Computed values

According to HSE06 ΔSCF on r2SCAN+rVV10 geometries, a surface Zr atom (bonded to 6 O, and to F of the adsorbate; 1.4 Å below the adsorbate-free surface's top heavy atom; one of 2 alike) beside intact adsorbed SiF4 on clean (-111)-oriented monoclinic ZrO2 surface (coverage 0.75 × 10¹⁴ cm⁻²) (remark: its lab check passed, but had no case like this; its calibration, in a metal, may not carry over; at best metastable, as a reacted form is lower; less sure for a transition metal in a compound) has a Zr 3d5/2 BE (vs. E_vac of the adsorbate-free surface, one-point calibration to experiment) of 186.96 eV.